Relaxed structures from a DFT study of these cases:
- tetrakis(dimethylamido)hafnium adsorbed on a full inhibitor layer of pinacolborane (bound by HBpin + H* → BC6H12O2* + H2; 1.7 per nm²) on amorphous Si3N4 with 4.3 NH2 and 4.3 NH per nm²
- the reaction N-H* + Hf(NMe2)4 → N-Hf(NMe2)3* + HNMe2 (Hf(NMe2)4 = tetrakis(dimethylamido)hafnium) at a full inhibitor layer of pinacolborane (bound by HBpin + H* → BC6H12O2* + H2; 1.7 per nm²) on amorphous Si3N4 with 4.3 NH2 and 4.3 NH per nm²
- the reaction N-[C6H12BO2]* + Hf(NMe2)4 → N-Hf(NMe2)3* + [C6H12BO2]NMe2 (Hf(NMe2)4 = tetrakis(dimethylamido)hafnium) at a full inhibitor layer of pinacolborane (bound by HBpin + H* → BC6H12O2* + H2; 1.7 per nm²) on amorphous Si3N4 with 4.3 NH2 and 4.3 NH per nm²
- tetrakis(dimethylamido)hafnium adsorbed on a full inhibitor layer of pinacolborane (bound by HBpin + H* → BC6H12O2* + H2; 1.7 per nm²), less one molecule per cell, on amorphous Si3N4 with 4.3 NH2 and 4.3 NH per nm²
- the reaction N-H* + Hf(NMe2)4 → N-Hf(NMe2)3* + HNMe2 (Hf(NMe2)4 = tetrakis(dimethylamido)hafnium) at a full inhibitor layer of pinacolborane (bound by HBpin + H* → BC6H12O2* + H2; 1.7 per nm²), less one molecule per cell, on amorphous Si3N4 with 4.3 NH2 and 4.3 NH per nm²
- the reaction N-[C6H12BO2]* + Hf(NMe2)4 → N-Hf(NMe2)3* + [C6H12BO2]NMe2 (Hf(NMe2)4 = tetrakis(dimethylamido)hafnium) at a full inhibitor layer of pinacolborane (bound by HBpin + H* → BC6H12O2* + H2; 1.7 per nm²), less one molecule per cell, on amorphous Si3N4 with 4.3 NH2 and 4.3 NH per nm²

They can include metastable forms and reference structures, such as a clean host or a free molecule. Learned potentials proposed many of the starting structures, and made any amorphous part.

A slab (B2C20H74HfN50O4Si31), relaxed in r2SCAN+rVV10 with the first 39 atoms held:
182
Lattice="10.7284 0 0 0.5929 10.8538 0 0 0 32.5" pbc="T T F"
H 2.188 4.547 6
H 5.754 2.33 6.18
H 10.494 4.261 6.169
H 3.997 7.335 6.398
H 6.981 8.052 6.418
H 3.483 2.948 6.589
H 6.258 10.457 6.727
H 5.228 4.859 6.786
Si 1.007 4.577 6.898
H 1.956 8.568 7.009
H 10.335 1.802 7.179
N 3.734 6.919 7.282
Si 5.192 1.868 7.478
N 3.711 2.662 7.536
N 8.811 6.255 7.483
H 2.967 10.382 7.474
N 5.474 0.144 7.553
H 8.732 0.884 7.606
H 11.187 8.916 7.608
N 0.959 6.191 7.706
Si 7.428 7.49 7.714
N 8.138 0.096 7.828
Si 4.791 5.75 7.882
Si 2.231 7.385 7.867
N 10.335 8.554 8.019
N 1.193 3.546 8.275
Si 10.277 6.88 8.401
N 3.258 10.443 8.433
Si 10.619 2.415 8.501
N 6.178 6.616 8.522
Si 6.697 0.455 8.707
N 6.376 2.136 8.839
Si 2.889 3.427 8.774
Si 9.291 9.658 8.783
Si 8.696 4.95 8.914
N 7.897 8.588 8.904
N 9.094 3.269 8.985
N 3.942 4.813 9.137
N 2.371 7.853 9.543
Si 2.237 0.793 9.617
N 0.518 1.135 9.586
Si 3.468 9.266 9.638
Si 7.504 3.025 9.844
N 9.797 5.97 9.783
N 7.277 4.747 9.901
N 3.057 2.255 9.993
N 4.968 8.639 9.997
Si 6.625 8.933 10.002
Si 6.409 6.198 10.215
N 7.093 10.531 10.314
N 9.649 10.5 10.327
Si 3.922 5.077 10.823
N 3.362 10.555 10.821
Si 10.52 0.247 10.938
Si 1.992 7.061 11.106
N 6.961 7.629 11.13
N 5.001 6.274 11.247
N 2.298 5.331 11.257
Si 10.053 5.731 11.431
N 7.823 2.458 11.455
Si 8.404 10.352 11.526
Si 3.644 2.424 11.614
N 4.62 3.766 11.58
Si 4.755 7.951 11.623
N 0.942 9.659 11.696
N 10.53 4.097 11.777
N 0.405 7.03 11.756
N 4.695 1.228 12.237
N 3.059 7.999 12.165
N 10.483 1.341 12.328
Si 9.439 2.765 12.261
N 8.968 8.824 12.325
Si 4.3 10.691 12.287
H 5.152 3.937 12.432
Si 1.448 4.23 12.357
Si 10.614 8.524 12.424
Si 6.453 1.673 12.515
N 8.742 6.016 12.503
Si 7.944 7.498 12.517
N 2.216 2.677 12.59
N 5.225 9.28 12.691
H 6.186 9.637 12.717
N 7.25 0.259 12.892
Si 2.113 9.308 12.916
H 8.497 5.236 13.105
Si 1.277 1.387 13.291
N 2.893 10.787 13.365
N 6.19 2.913 13.69
N 9.074 3.301 13.878
N 1.399 4.919 13.947
N 0.804 8.626 13.941
H 6.963 3.474 14.012
H 1.262 5.925 13.951
H 6.275 8.166 13.978
N 7.101 7.563 14.065
H 9.876 3.756 14.31
H 6.71 6.641 14.251
H 8.032 10.302 14.316
H 5.468 2.768 14.382
H 8.653 2.654 14.531
H 2.236 4.708 14.475
H 9.043 0.696 14.635
H 4.234 7.528 14.63
N 0.895 1.722 14.952
H 8.334 5.467 15.149
H 10.644 1.809 15.175
B 0.669 8.249 15.295
H 5.643 0.284 15.378
H 6.961 1.44 15.372
H 10.306 10.141 15.414
N 8.176 10.278 15.383
C 8.926 0.022 15.488
H 4.187 9.986 15.457
H 6.76 4.753 15.575
H 5.228 6.389 15.576
C 4.621 7.293 15.634
C 6.635 0.484 15.781
H 4.228 4.314 15.893
O 3.133 2.011 16.028
C 7.691 5.192 15.983
O 10.215 7.886 16.03
B 1.743 1.994 16.053
O 1.766 8.231 16.133
H 0.982 5.658 16.191
H 3.75 7.066 16.246
N 5.389 8.391 16.197
H 9.035 0.58 16.422
Hf 7.395 8.335 16.391
C 4.556 9.562 16.4
H 8.195 4.371 16.521
H 2.58 4.575 16.491
H 10.023 5.392 16.572
C 3.574 4.225 16.763
N 7.423 6.314 16.835
H 6.588 0.551 16.861
H 5.111 10.331 16.93
H 5.663 2.63 16.974
C 10.953 5.799 16.956
H 3.674 9.309 16.99
C 3.532 2.775 17.2
O 1.245 2.336 17.309
C 10.739 7.258 17.281
H 3.969 4.87 17.547
C 1.305 8.06 17.486
H 10.942 9.932 17.548
C 4.895 2.361 17.7
H 0.487 5.231 17.845
H 4.95 1.294 17.895
H 5.835 5.399 17.898
H 2.639 6.404 17.867
H 1.927 10.054 17.888
C 6.818 5.861 18.07
C 1.044 9.447 18.055
H 8.994 10.49 18.138
C 2.38 2.477 18.2
N 7.247 9.308 18.229
H 2.886 0.368 18.269
C 2.336 7.338 18.328
H 9.033 6.668 18.465
C 9.847 7.38 18.495
H 3.223 7.957 18.468
H 5.119 2.895 18.627
H 7.442 5.098 18.566
H 9.446 8.376 18.631
H 1.969 4.542 18.749
H 5.392 8.458 18.728
H 6.682 6.68 18.776
C 8.151 10.283 18.797
C 2.589 1.167 18.946
H 7.05 0.389 18.994
H 0.838 9.419 19.127
C 2.119 3.574 19.214
C 6.149 9.114 19.156
H 1.924 7.121 19.316
H 1.657 0.886 19.437
H 10.462 7.153 19.371
H 5.666 10.072 19.411
H 3.362 1.273 19.709
H 1.231 3.326 19.797
H 8.565 9.951 19.764
H 2.965 3.654 19.901
H 6.492 8.673 20.107

A slab (B2C18H67HfN49O4Si31), relaxed in r2SCAN+rVV10 with the first 39 atoms held:
172
Lattice="10.7284 0 0 0.5929 10.8538 0 0 0 32.5" pbc="T T F"
H 2.188 4.547 6
H 5.754 2.33 6.18
H 10.494 4.261 6.169
H 3.997 7.335 6.398
H 6.981 8.052 6.418
H 3.483 2.948 6.589
H 6.258 10.457 6.727
H 5.228 4.859 6.786
Si 1.007 4.577 6.898
H 1.956 8.568 7.009
H 10.335 1.802 7.179
N 3.734 6.919 7.282
Si 5.192 1.868 7.478
N 3.711 2.662 7.536
N 8.811 6.255 7.483
H 2.967 10.382 7.474
N 5.474 0.144 7.553
H 8.732 0.884 7.606
H 11.187 8.916 7.608
N 0.959 6.191 7.706
Si 7.428 7.49 7.714
N 8.138 0.096 7.828
Si 4.791 5.75 7.882
Si 2.231 7.385 7.867
N 10.335 8.554 8.019
N 1.193 3.546 8.275
Si 10.277 6.88 8.401
N 3.258 10.443 8.433
Si 10.619 2.415 8.501
N 6.178 6.616 8.522
Si 6.697 0.455 8.707
N 6.376 2.136 8.839
Si 2.889 3.427 8.774
Si 9.291 9.658 8.783
Si 8.696 4.95 8.914
N 7.897 8.588 8.904
N 9.094 3.269 8.985
N 3.942 4.813 9.137
N 2.371 7.853 9.543
Si 2.244 0.796 9.615
N 0.523 1.142 9.579
Si 3.473 9.263 9.627
N 9.79 5.978 9.786
Si 7.5 3.011 9.868
N 7.282 4.736 9.914
N 3.074 2.254 9.991
N 4.973 8.629 9.966
Si 6.627 8.939 9.999
Si 6.412 6.191 10.205
N 7.088 10.535 10.341
N 9.623 10.525 10.339
Si 3.934 5.077 10.825
N 3.386 10.554 10.808
Si 10.507 0.265 10.918
Si 1.997 7.057 11.096
N 6.983 7.616 11.085
N 5.01 6.279 11.242
N 2.311 5.335 11.258
Si 10.057 5.731 11.433
N 7.814 2.407 11.484
Si 3.674 2.433 11.612
N 4.655 3.771 11.577
Si 4.742 7.953 11.591
N 0.958 9.66 11.597
Si 8.394 10.363 11.572
N 10.535 4.094 11.754
N 0.414 7.032 11.755
N 3.062 8.005 12.138
N 4.715 1.232 12.251
N 10.487 1.344 12.324
Si 9.441 2.773 12.267
N 8.981 8.813 12.322
Si 4.317 10.701 12.266
H 5.178 3.949 12.431
Si 1.447 4.246 12.356
Si 10.635 8.548 12.377
N 8.752 6.016 12.516
Si 7.944 7.484 12.461
Si 6.467 1.624 12.621
N 2.236 2.704 12.564
N 5.221 9.278 12.639
H 6.178 9.625 12.746
Si 2.13 9.348 12.825
N 7.248 0.178 13.027
H 8.519 5.242 13.135
Si 1.292 1.428 13.257
N 2.889 10.815 13.321
N 6.198 2.847 13.8
H 6.124 8.055 13.843
N 9.057 3.341 13.864
N 1.358 4.935 13.941
N 0.834 8.732 13.866
H 1.259 5.945 13.966
N 7.055 7.643 13.96
H 6.929 3.456 14.13
H 9.886 3.729 14.311
H 5.392 2.78 14.403
H 6.925 6.753 14.426
H 8.648 2.654 14.481
H 2.156 4.669 14.501
H 3.972 0.47 14.934
N 0.945 1.882 14.892
H 4.008 9.003 15.031
H 9.079 0.699 15.238
H 10.776 1.587 15.247
B 0.741 8.608 15.255
Hf 7.781 9.339 15.491
H 5.52 1.029 15.603
C 4.721 0.3 15.711
O 3.039 2.975 15.715
H 3.849 5.422 15.661
H 8.281 6.099 15.748
N 5.843 9.81 15.667
H 5.114 7.829 15.766
C 4.764 8.862 15.807
B 1.743 2.51 15.883
O 10.284 8.754 16.026
H 8.32 2.039 16.139
H 6.543 5.931 16.147
O 1.837 8.383 16.064
C 8.697 1.006 16.221
H 5.5 3.788 16.449
H 2.247 5.527 16.397
C 7.517 6.33 16.496
N 7.64 0.127 16.64
C 3.276 5.213 16.569
H 4.21 0.479 16.669
N 7.44 7.745 16.797
H 4.253 8.996 16.765
H 1.135 10.846 16.762
H 9.538 1.053 16.932
C 3.402 3.734 16.902
H 10.954 6.361 16.946
O 1.276 2.73 17.169
H 2.786 10.475 17.213
C 4.845 3.442 17.252
H 5.012 2.381 17.395
H 7.765 5.734 17.387
H 3.696 5.827 17.366
C 10.697 8.46 17.437
C 1.474 8.806 17.395
C 1.744 10.297 17.475
H 9.387 6.808 17.635
C 10.451 6.988 17.684
C 7.029 0.623 17.847
H 6.87 1.708 17.788
H 6.063 0.148 18.021
C 2.372 3.223 17.975
H 5.747 7.371 18.018
C 6.711 7.905 18.039
H 3.293 1.262 18.215
H 5.131 3.972 18.164
H 6.5 8.955 18.243
H 1.312 5.063 18.333
H 2.241 7.002 18.325
H 10.042 10.347 18.271
H 3.328 8.39 18.41
C 2.284 8.078 18.45
H 8.906 9.013 18.499
C 9.956 9.283 18.46
H 1.56 10.694 18.473
H 7.654 0.452 18.738
H 10.792 6.716 18.683
C 2.9 2.074 18.825
C 1.839 4.301 18.896
H 7.276 7.5 18.896
H 2.081 1.683 19.428
H 1.902 8.329 19.443
H 10.4 9.071 19.436
H 3.688 2.417 19.497
H 2.651 4.768 19.46
H 1.139 3.859 19.608

A slab (B2C20H74HfN50O4Si31), relaxed in r2SCAN+rVV10 with the first 39 atoms held:
182
Lattice="10.7284 0 0 0.5929 10.8538 0 0 0 32.5" pbc="T T F"
H 2.188 4.547 6
H 5.754 2.33 6.18
H 10.494 4.261 6.169
H 3.997 7.335 6.398
H 6.981 8.052 6.418
H 3.483 2.948 6.589
H 6.258 10.457 6.727
H 5.228 4.859 6.786
Si 1.007 4.577 6.898
H 1.956 8.568 7.009
H 10.335 1.802 7.179
N 3.734 6.919 7.282
Si 5.192 1.868 7.478
N 3.711 2.662 7.536
N 8.811 6.255 7.483
H 2.967 10.382 7.474
N 5.474 0.144 7.553
H 8.732 0.884 7.606
H 11.187 8.916 7.608
N 0.959 6.191 7.706
Si 7.428 7.49 7.714
N 8.138 0.096 7.828
Si 4.791 5.75 7.882
Si 2.231 7.385 7.867
N 10.335 8.554 8.019
N 1.193 3.546 8.275
Si 10.277 6.88 8.401
N 3.258 10.443 8.433
Si 10.619 2.415 8.501
N 6.178 6.616 8.522
Si 6.697 0.455 8.707
N 6.376 2.136 8.839
Si 2.889 3.427 8.774
Si 9.291 9.658 8.783
Si 8.696 4.95 8.914
N 7.897 8.588 8.904
N 9.094 3.269 8.985
N 3.942 4.813 9.137
N 2.371 7.853 9.543
Si 2.256 0.803 9.619
N 0.54 1.161 9.588
Si 3.461 9.268 9.645
Si 7.507 3.021 9.843
N 9.797 5.97 9.778
N 7.276 4.742 9.906
N 3.076 2.268 10.007
N 4.959 8.639 9.996
Si 6.611 8.925 9.996
Si 6.39 6.188 10.211
N 7.094 10.53 10.326
N 9.666 10.558 10.296
Si 3.915 5.057 10.826
N 3.397 10.572 10.818
Si 10.546 0.278 10.934
Si 2.015 7.051 11.112
N 6.909 7.626 11.123
N 4.981 6.261 11.232
N 2.309 5.314 11.306
N 7.814 2.419 11.449
Si 10.073 5.726 11.423
Si 8.432 10.31 11.453
Si 3.635 2.421 11.645
N 4.64 3.754 11.605
Si 4.774 7.938 11.632
N 0.98 9.655 11.582
N 10.536 4.08 11.745
N 0.426 7.028 11.737
N 3.061 8.003 12.166
N 8.962 8.796 12.174
N 4.717 1.23 12.262
Si 9.464 2.753 12.269
Si 10.618 8.549 12.312
Si 4.312 10.679 12.292
N 10.489 1.327 12.358
Si 1.433 4.205 12.391
Si 6.449 1.719 12.518
H 5.096 4.025 12.466
N 8.78 6.035 12.493
Si 7.911 7.48 12.493
N 2.218 2.66 12.632
N 5.223 9.269 12.704
H 6.191 9.571 12.797
N 7.26 0.24 12.853
Si 2.092 9.322 12.881
H 8.487 5.272 13.092
Si 1.279 1.373 13.432
N 2.898 10.767 13.361
H 8.259 10.799 13.733
N 6.359 2.839 13.799
N 9.1 3.317 13.871
H 7.085 3.538 13.873
N 6.997 7.384 13.926
N 0.735 8.741 13.874
N 1.262 4.831 13.998
H 1.045 5.82 14.071
H 4.505 6.295 14.137
H 6.287 8.068 14.14
H 5.511 3.089 14.28
H 9.895 3.827 14.251
H 3.743 1.89 14.641
H 8.735 2.67 14.557
H 2.058 4.611 14.586
H 7.571 7.213 14.737
O 9.297 9.22 14.946
H 3.002 6.592 15.018
B 10.672 8.929 15.038
N 1.001 1.617 15.114
C 4.083 6.523 15.116
H 0.135 2.147 15.198
H 6.459 5.206 15.244
H 5.316 1.381 15.295
H 3.921 0.306 15.389
C 4.236 1.342 15.437
H 4.461 7.502 15.418
O 4.079 4.145 15.614
H 7.808 0.724 15.666
H 6.76 9.77 15.736
H 2.959 10.164 15.687
C 4.512 5.47 16.105
C 6.027 5.383 16.227
H 9.47 0.509 16.257
H 10.431 3.772 16.264
H 9.195 6.841 16.271
C 8.839 9.568 16.268
C 8.43 0.218 16.411
H 7.147 8.183 16.414
O 11.032 8.777 16.37
H 2.55 8.673 16.483
C 7.369 9.244 16.476
H 6.437 6.316 16.609
C 3.075 9.619 16.628
N 3.885 1.937 16.74
H 8.831 3.152 16.746
H 1.821 5.188 16.722
B 3.956 3.393 16.753
H 4.149 9.401 16.776
H 6.323 4.579 16.906
C 9.84 3.418 17.113
H 2.167 6.872 17.121
C 9.806 8.74 17.151
Hf 1.566 1.436 17.297
C 9.411 7.27 17.254
H 8.113 0.567 17.393
H 5.808 1.425 17.443
C 2.343 5.841 17.426
C 3.826 5.514 17.497
H 7.065 9.592 17.467
H 10.253 6.719 17.677
N 2.519 10.356 17.747
C 4.768 1.359 17.783
N 10.487 2.327 17.804
H 9.702 4.281 17.786
H 4.515 0.31 17.939
O 3.933 4.113 17.908
H 8.548 7.124 17.907
H 4.608 7.403 18.155
H 1.905 5.696 18.414
C 4.534 6.376 18.519
C 10.006 9.334 18.527
H 10.556 10.27 18.464
H 4.651 1.902 18.711
H 5.535 6 18.728
H 1.936 8.589 18.715
H 8.763 1.711 18.876
C 2.465 9.527 18.923
C 9.789 2.074 19.046
H 9.034 9.529 18.987
H 1.043 3.836 19.206
H 10.548 8.648 19.176
N 2.107 2.019 19.266
H 3.477 9.25 19.264
H 3.968 6.388 19.452
H 9.694 2.991 19.647
H 10.318 1.336 19.65
H 1.963 10.036 19.745
H 3.34 0.414 19.886
C 1.705 3.277 19.867
H 2.579 3.91 20.087
C 2.916 1.342 20.259
H 3.751 1.973 20.613
H 1.18 3.116 20.823
H 2.321 1.103 21.157

A slab (BC12H56HfN49O2Si31), relaxed in r2SCAN+rVV10 with the first 39 atoms held:
152
Lattice="10.7284 0 0 0.5929 10.8538 0 0 0 32.5" pbc="T T F"
H 2.188 4.547 6
H 5.754 2.33 6.18
H 10.494 4.261 6.169
H 3.997 7.335 6.398
H 6.981 8.052 6.418
H 3.483 2.948 6.589
H 6.258 10.457 6.727
H 5.228 4.859 6.786
Si 1.007 4.577 6.898
H 1.956 8.568 7.009
H 10.335 1.802 7.179
N 3.734 6.919 7.282
Si 5.192 1.868 7.478
N 3.711 2.662 7.536
N 8.811 6.255 7.483
H 2.967 10.382 7.474
N 5.474 0.144 7.553
H 8.732 0.884 7.606
H 11.187 8.916 7.608
N 0.959 6.191 7.706
Si 7.428 7.49 7.714
N 8.138 0.096 7.828
Si 4.791 5.75 7.882
Si 2.231 7.385 7.867
N 10.335 8.554 8.019
N 1.193 3.546 8.275
Si 10.277 6.88 8.401
N 3.258 10.443 8.433
Si 10.619 2.415 8.501
N 6.178 6.616 8.522
Si 6.697 0.455 8.707
N 6.376 2.136 8.839
Si 2.889 3.427 8.774
Si 9.291 9.658 8.783
Si 8.696 4.95 8.914
N 7.897 8.588 8.904
N 9.094 3.269 8.985
N 3.942 4.813 9.137
N 2.371 7.853 9.543
Si 2.256 0.798 9.615
N 0.538 1.143 9.558
Si 3.466 9.264 9.645
Si 7.495 3.03 9.844
N 9.791 5.972 9.781
N 7.277 4.748 9.901
N 3.074 2.261 9.997
N 4.971 8.648 9.992
Si 6.621 8.932 10.007
Si 6.404 6.2 10.218
N 7.104 10.534 10.337
N 9.655 10.521 10.3
Si 3.918 5.07 10.827
N 3.383 10.568 10.833
Si 10.53 0.271 10.892
Si 2.007 7.056 11.105
N 6.93 7.641 11.147
N 4.992 6.271 11.222
N 2.303 5.327 11.29
Si 10.045 5.751 11.434
N 7.782 2.454 11.462
Si 8.434 10.306 11.482
Si 3.633 2.435 11.632
N 4.627 3.77 11.613
Si 4.788 7.942 11.628
N 0.978 9.68 11.595
N 0.411 7.047 11.722
N 10.507 4.111 11.784
N 3.076 8.009 12.138
N 4.722 1.241 12.22
N 10.456 1.349 12.266
Si 9.429 2.774 12.268
N 8.971 8.826 12.29
Si 4.347 10.695 12.285
Si 1.421 4.235 12.384
Si 10.637 8.555 12.355
Si 6.433 1.743 12.528
H 5.083 3.992 12.495
N 8.756 6.049 12.511
N 2.19 2.681 12.583
Si 7.899 7.5 12.558
N 5.231 9.276 12.691
Si 2.142 9.344 12.836
H 6.195 9.559 12.843
N 7.269 0.276 12.859
H 8.466 5.289 13.116
Si 1.227 1.383 13.284
N 2.939 10.798 13.389
N 6.187 2.801 13.826
N 0.85 8.729 13.841
H 8.184 10.849 13.772
N 9.065 3.24 13.902
N 1.277 4.883 13.989
H 0.883 5.819 14.03
N 6.986 7.421 13.997
H 6.903 3.405 14.196
H 6.232 8.057 14.206
H 9.843 3.743 14.323
H 5.414 2.578 14.447
H 8.735 2.523 14.536
H 2.143 4.891 14.515
H 7.543 7.221 14.815
N 0.935 1.449 14.94
H 3.224 8.27 14.873
B 11.054 8.66 15.137
H 0.275 2.117 15.31
O 9.824 8.05 15.38
H 4.77 7.801 15.574
H 4.409 3.971 15.749
H 2.714 3.457 15.805
C 3.794 8.256 15.799
H 7.818 9.604 15.835
N 4.086 1.879 15.989
Hf 2.473 0.557 16.085
H 9.293 10.558 16.112
C 3.705 3.265 16.222
O 0.877 9.188 16.294
H 5.704 0.604 16.4
H 6.12 2.319 16.391
N 3.942 9.573 16.369
H 3.278 7.571 16.488
C 8.644 9.781 16.527
C 5.338 1.596 16.667
C 9.418 8.477 16.701
H 7.568 7.376 16.873
H 0.878 2.895 17.107
H 0.678 6.632 17.089
H 3.674 3.512 17.295
H 9.014 6.427 17.252
C 8.553 7.41 17.342
H 5.817 9.139 17.261
C 10.79 8.694 17.398
C 4.809 9.49 17.53
H 8.232 10.14 17.472
H 5.245 1.65 17.767
N 1.8 1.173 17.932
C 0.686 7.39 17.877
H 4.928 10.458 18.022
C 1.035 2.401 18.067
H 10.59 10.715 18.139
H 1.72 7.583 18.162
H 4.414 8.787 18.283
H 8.396 7.629 18.4
H 10.775 2.21 18.517
C 10.755 9.708 18.518
H 1.545 3.126 18.72
H 10.887 6.996 18.748
H 0.972 9.699 19.055
H 9.963 9.453 19.226
H 3.14 10.538 19.228
C 2.128 0.69 19.257
H 2.852 1.347 19.765
H 1.235 0.655 19.899

A slab (BC14H63HfN50O2Si31), relaxed in r2SCAN+rVV10 with the first 39 atoms held:
162
Lattice="10.7284 0 0 0.5929 10.8538 0 0 0 27.5" pbc="T T F"
H 2.188 4.547 6
H 5.754 2.33 6.18
H 10.494 4.261 6.169
H 3.997 7.335 6.398
H 6.981 8.052 6.417
H 3.483 2.948 6.589
H 6.258 10.457 6.727
H 5.228 4.859 6.786
Si 1.007 4.577 6.898
H 1.956 8.568 7.009
H 10.335 1.802 7.178
N 3.734 6.919 7.282
Si 5.192 1.868 7.478
N 3.711 2.662 7.536
N 8.811 6.255 7.483
H 2.967 10.382 7.474
N 5.474 0.144 7.553
H 8.732 0.884 7.605
H 11.187 8.916 7.608
N 0.959 6.191 7.706
Si 7.428 7.49 7.714
N 8.138 0.096 7.828
Si 4.791 5.75 7.882
Si 2.231 7.385 7.867
N 10.335 8.554 8.019
N 1.193 3.546 8.275
Si 10.277 6.88 8.401
N 3.258 10.443 8.433
Si 10.619 2.415 8.501
N 6.178 6.616 8.522
Si 6.697 0.455 8.707
N 6.376 2.136 8.839
Si 2.889 3.427 8.774
Si 9.291 9.658 8.783
Si 8.696 4.95 8.914
N 7.897 8.588 8.904
N 9.094 3.269 8.985
N 3.942 4.813 9.137
N 2.371 7.853 9.543
Si 2.266 0.793 9.616
N 0.547 1.148 9.567
Si 3.485 9.261 9.632
Si 7.496 3.027 9.845
N 9.803 5.959 9.787
N 7.276 4.743 9.897
N 3.094 2.252 9.981
N 4.976 8.624 10.008
Si 6.636 8.918 10.042
Si 6.424 6.203 10.223
N 7.099 10.532 10.34
N 9.645 10.547 10.307
Si 3.929 5.091 10.82
N 3.427 10.557 10.813
Si 10.532 0.271 10.895
Si 1.962 7.068 11.095
N 7.019 7.599 11.116
N 2.304 5.341 11.274
N 5.008 6.282 11.253
N 7.785 2.451 11.464
Si 10.021 5.75 11.451
Si 8.423 10.359 11.5
Si 3.671 2.437 11.6
N 4.645 3.783 11.583
Si 4.702 7.943 11.629
N 0.972 9.665 11.568
N 11.107 7.055 11.746
N 10.505 4.112 11.835
N 3.021 7.987 12.149
N 4.738 1.257 12.237
N 10.49 1.351 12.287
Si 9.421 2.761 12.3
Si 1.444 4.234 12.332
N 8.962 8.875 12.325
Si 4.372 10.702 12.276
Si 10.623 8.579 12.378
N 2.22 2.693 12.524
H 5.121 3.992 12.456
N 8.713 6.037 12.512
Si 6.444 1.772 12.564
Si 7.918 7.534 12.559
N 5.235 9.27 12.618
Si 2.129 9.365 12.828
N 7.385 0.387 12.903
Si 1.292 1.412 13.225
H 8.551 5.339 13.228
N 2.908 10.832 13.311
H 5.808 9.132 13.447
H 7.881 10.665 13.728
N 6.139 2.861 13.836
N 9.005 3.173 13.915
N 0.832 8.787 13.862
N 1.447 4.915 13.957
H 2.009 5.761 14.014
N 7.125 7.753 14.078
H 6.832 3.484 14.219
H 0.511 5.214 14.209
H 3.993 5.066 14.269
H 5.287 2.788 14.383
H 6.508 7.029 14.427
H 8.49 2.488 14.453
H 9.67 3.662 14.538
H 4.062 6.777 14.751
H 7.8 7.994 14.8
N 0.943 1.842 14.91
H 10.698 2.123 15.006
C 4.123 5.738 15.123
B 11.111 9.112 15.157
H 2.993 0.532 15.532
H 4.737 0.743 15.501
H 1.056 1.001 15.481
H 5.16 5.583 15.48
H 9.12 5.769 15.484
H 10.788 6.355 15.642
O 9.812 8.872 15.598
H 9.123 0.641 15.768
H 8.092 10.824 15.986
C 3.814 1.014 16.051
Hf 1.97 3.767 16.142
C 10.048 5.681 16.084
O 1.149 9.742 16.126
N 3.667 2.452 16.158
N 10.526 4.32 16.194
N 3.17 5.47 16.175
H 5.775 2.659 16.396
C 8.468 0.117 16.468
H 8.554 3.567 16.466
C 9.644 9.614 16.839
C 4.833 2.92 16.906
H 3.915 0.538 17.044
C 9.543 3.59 16.962
H 9.855 2.56 17.127
H 4.809 3.996 17.062
H 9.793 6.107 17.07
H 3.485 7.358 17.061
H 8.312 0.746 17.344
C 3.492 6.288 17.322
H 7.692 8.844 17.286
C 11.113 9.703 17.367
H 10.75 0.998 17.6
H 0.636 7.553 17.559
H 4.501 6.066 17.718
C 8.683 8.871 17.744
H 4.895 2.442 17.897
H 9.007 7.848 17.926
H 9.362 4.032 17.955
H 2.779 6.134 18.13
C 0.816 8.461 18.132
C 0.122 0.082 18.177
N 1.756 3.534 18.188
H 1.885 8.53 18.332
H 0.508 5.215 18.43
H 1.155 0.022 18.523
H 2.931 1.813 18.478
H 8.592 9.385 18.703
C 1.019 4.458 19.026
H 10.205 0.156 19.055
C 2.449 2.601 19.052
H 11.022 8.385 19.087
H 0.268 3.942 19.645
H 3.214 3.097 19.671
H 1.692 4.979 19.726
H 1.743 2.126 19.753
